{"compound": "La in place of Zr paired with a vacancy of O at the 180° domain wall on (010) in polar orthorhombic (Pca21) ZrO2", "system": "with the tetragonal pattern kept and the polar layers in register, charge +1, defect at (0, 0, 0) and (-0.25, -0.25, -0.25) of the non-polar parent's cell, 3-fold O site, one defect per 54 Å² of wall", "method": "r²SCAN+rVV10", "remark": "the defect changes its form as the wall passes", "shortest bond of La (in its preferred domain) [Å]": 2.21, "Bader charge of La (in its preferred domain) [e]": 2.12}